Simulation summary

Crystal & Method & Remark & lg(k_fwd/s⁻¹) at 200 °C & lg(k_fwd/s⁻¹) at 300 °C & lg(k_fwd/s⁻¹) at 400 °C & log₁₀(k_−1/s⁻¹), reverse step, per site with θ = 1 for each reacting adsorbate, T = 300 °C \\
\hline
CH3NH* → CH3N* + H* on Al/Ru-terminated RuAl(110) & harmonic transition-state theory on rev-vdW-DF2 & this method missed its lab check on barriers & 8.2 & 9.1 & 9.7 & 0.9 \\